Simulation summary

WMn2Ge (space group P4/mmm) | rSCAN | Debye characteristic temperature from elastic data: 427.5 K
Ti3Nb2V2N7 (space group R3m), +2.25% biaxial strain in the (0001) plane | r²SCAN | theoretical E_gap: 0.0 eV